GaN, B at the Ga position, total spin moment of 1 μB in the +1 charge state and 0 μB in the 0 charge state by HSE (remark: from an extrapolated curve; such values missed their lab check) -> relaxation energy (charge +1, from the geometry of charge 0) 1.35 eV, Huang Rhys factor (charge +1, from the geometry of charge 0) 35
low quartz (SiO₂), Pd at the Si position, spin magnetic moments of 2 and 1 μB in charge states 0 and -1, respectively, metastable in charge state -1 by r²SCAN (remark: the spin is unsure; a lower state was found; such values missed their lab check) -> relaxation energy (charge 0, from the geometry of charge -1) 1.00 eV, Huang Rhys factor (charge 0, from the geometry of charge -1) 35, effective phonon energy (charge 0, along the 0/-1 configuration coordinate) 21 meV, relaxation energy (charge -1, from the geometry of charge 0) 1.09 eV, Huang Rhys factor (charge -1, from the geometry of charge 0) 32, effective phonon energy (charge -1, along the 0/-1 configuration coordinate) 25 meV
baddeleyite-type HfO₂, H at an interstitial site paired with F at the O position, on O bonded to 3 Hf at 2.08 Å on average, magnetization 1 μB per cell at charge +1 and 0 μB per cell at charge 0, not the lowest-energy form at charge 0 by HISS (remark: one charge is never the lowest (negative U); a lower electronic state was found; such values missed their lab check) -> relaxation energy (charge +1, from the geometry of charge 0) 0.90 eV, Huang Rhys factor (charge +1, from the geometry of charge 0) 25, effective phonon energy (charge +1, along the +1/0 configuration coordinate) 29 meV, relaxation energy (charge 0, from the geometry of charge +1) 0.65 eV, Huang Rhys factor (charge 0, from the geometry of charge +1) 17, effective phonon energy (charge 0, along the +1/0 configuration coordinate) 28 meV
monoclinic Ga₂O₃, C at an interstitial site, total spin moment of 0 μB in the +4 charge state and 1 μB in the +3 charge state by DD-r²SCAN (remark: one charge is never the lowest (negative U); such values missed their lab check) -> relaxation energy (charge +4, from the geometry of charge +3) 2.40 eV, Huang Rhys factor (charge +4, from the geometry of charge +3) 52, effective phonon energy (charge +4, along the +4/+3 configuration coordinate) 44 meV, effective phonon energy (charge +3, along the +4/+3 configuration coordinate) 47 meV
Si, Be substitutional, total spin moment of 0 μB in the 0 charge state and 1 μB in the -1 charge state by DD-r²SCAN (remark: the spin is unsure; depends on the cell's size; such values missed their lab check) -> relaxation energy (charge 0, from the geometry of charge -1) 0.02 eV, Huang Rhys factor (charge 0, from the geometry of charge -1) 1.2, effective phonon energy (charge 0, along the 0/-1 configuration coordinate) 17 meV, relaxation energy (charge -1, from the geometry of charge 0) 0.01 eV, Huang Rhys factor (charge -1, from the geometry of charge 0) 0.47, effective phonon energy (charge -1, along the 0/-1 configuration coordinate) 22 meV
A-type La₂O₃, Zn at the La position, total spin moment of 1 μB in the 0 charge state and 0 μB in the -1 charge state by DD-r²SCAN (remark: the same atoms are lower as another defect; such values missed their lab check) -> relaxation energy (charge 0, from the geometry of charge -1) 1.06 eV, Huang Rhys factor (charge 0, from the geometry of charge -1) 38, effective phonon energy (charge 0, along the 0/-1 configuration coordinate) 22 meV, relaxation energy (charge -1, from the geometry of charge 0) 1.20 eV, Huang Rhys factor (charge -1, from the geometry of charge 0) 40, effective phonon energy (charge -1, along the 0/-1 configuration coordinate) 25 meV
monoclinic InGaZnO₄ (P2/m, no. 10), H at an interstitial site paired with Sn at the Ga position, ordered cations, spin moment of 1 μB in the +1 charge state and 0 μB in the 0 charge state, with the +1 state in a metastable geometry by r²SCAN (remark: one charge is never the lowest (negative U); the pair isn't bound at some charges; such values missed their lab check) -> relaxation energy (charge +1, from the geometry of charge 0) 0.75 eV, Huang Rhys factor (charge +1, from the geometry of charge 0) 27, effective phonon energy (charge +1, along the +1/0 configuration coordinate) 21 meV, relaxation energy (charge 0, from the geometry of charge +1) 1.17 eV, Huang Rhys factor (charge 0, from the geometry of charge +1) 31, effective phonon energy (charge 0, along the +1/0 configuration coordinate) 33 meV
beta-Si₃N₄, Ag at the Si position, total spin moment of 1 μB in the -2 charge state and 0 μB in the -3 charge state by r²SCAN (remark: such values missed their lab check) -> relaxation energy (charge -2, from the geometry of charge -3) 0.66 eV, Huang Rhys factor (charge -2, from the geometry of charge -3) 19, effective phonon energy (charge -2, along the -2/-3 configuration coordinate) 26 meV, relaxation energy (charge -3, from the geometry of charge -2) 0.60 eV, Huang Rhys factor (charge -3, from the geometry of charge -2) 19, effective phonon energy (charge -3, along the -2/-3 configuration coordinate) 23 meV
4H-SiC, Si vacancy paired with P at the C position, hexagonal (h) Si site and quasicubic (k) C site, spin moment 0 μB (q = -1) and 1 μB (q = -2), metastable at q = -2 by HISS (remark: the same atoms are lower as another defect; a lower electronic state was found; such values missed their lab check) -> relaxation energy (charge -1, from the geometry of charge -2) 1.07 eV, Huang Rhys factor (charge -1, from the geometry of charge -2) 33, effective phonon energy (charge -1, along the -1/-2 configuration coordinate) 30 meV, relaxation energy (charge -2, from the geometry of charge -1) 0.83 eV, Huang Rhys factor (charge -2, from the geometry of charge -1) 23, effective phonon energy (charge -2, along the -1/-2 configuration coordinate) 33 meV
monoclinic ZrO₂ (P2₁/c, no. 14), Re at the Zr position, total spin moment of 2 μB in the +1 charge state and 3 μB in the 0 charge state by HISS (remark: a lower electronic state was found; such values missed their lab check) -> relaxation energy (charge +1, from the geometry of charge 0) 1.48 eV, Huang Rhys factor (charge +1, from the geometry of charge 0) 37, effective phonon energy (charge +1, along the +1/0 configuration coordinate) 35 meV, relaxation energy (charge 0, from the geometry of charge +1) 1.82 eV, Huang Rhys factor (charge 0, from the geometry of charge +1) 63, effective phonon energy (charge 0, along the +1/0 configuration coordinate) 26 meV
diamond (C), F substitutional, total spin moment of 1 μB in the +2 charge state and 0 μB in the +1 charge state by r²SCAN (remark: may be a broken-symmetry spin state; one charge would lose its carrier to a band; such values missed their lab check) -> relaxation energy (charge +2, from the geometry of charge +1) 0.12 eV, Huang Rhys factor (charge +2, from the geometry of charge +1) 2.2, effective phonon energy (charge +2, along the +2/+1 configuration coordinate) 53 meV, relaxation energy (charge +1, from the geometry of charge +2) 0.12 eV, Huang Rhys factor (charge +1, from the geometry of charge +2) 1.7, effective phonon energy (charge +1, along the +2/+1 configuration coordinate) 70 meV
rutile (TiO₂), Ag at the Ti position, total spin moment of 1 μB in the -2 charge state and 0 μB in the -3 charge state by r²SCAN (remark: depends on the cell's size; such values missed their lab check) -> relaxation energy (charge -2, from the geometry of charge -3) 0.63 eV, Huang Rhys factor (charge -2, from the geometry of charge -3) 12, effective phonon energy (charge -2, along the -2/-3 configuration coordinate) 39 meV, relaxation energy (charge -3, from the geometry of charge -2) 0.65 eV, Huang Rhys factor (charge -3, from the geometry of charge -2) 14, effective phonon energy (charge -3, along the -2/-3 configuration coordinate) 36 meV
bixbyite In₂O₃, Fe at the In position, on In bonded to 6 O at 2.18 Å on average, magnetization 3 μB per cell at charge +2 and 4 μB per cell at charge +1, not the lowest-energy form at charge +1 by HISS (remark: a lower electronic state was found; such values missed their lab check) -> relaxation energy (charge +2, from the geometry of charge +1) 0.86 eV, Huang Rhys factor (charge +2, from the geometry of charge +1) 22, effective phonon energy (charge +2, along the +2/+1 configuration coordinate) 33 meV, relaxation energy (charge +1, from the geometry of charge +2) 1.15 eV, Huang Rhys factor (charge +1, from the geometry of charge +2) 30, effective phonon energy (charge +1, along the +2/+1 configuration coordinate) 34 meV